Calculated properties

[r²SCAN] PtFe3 (No. 225): bulk modulus B0 = 199 GPa
[r2SCAN+rVV10] AuSnPSe3 (P-1): bulk modulus B0 = 19 GPa
[r²SCAN] MnMo4V5 (No. 123): bulk modulus B0 = 188 GPa
[r²SCAN] In3PdRhTi3 (No. 174): bulk modulus B0 = 124 GPa
[r²SCAN] Na3TeF (Pm-3m): bulk modulus B0 = 33 GPa
[r²SCAN] Cs2H2P2O7 (No. 15): bulk modulus B0 = 25 GPa
[r²SCAN] Hf4C2O (No. 12): bulk modulus B0 = 193 GPa
[r²SCAN] Ga4IrRh2 (No. 65): bulk modulus B0 = 184 GPa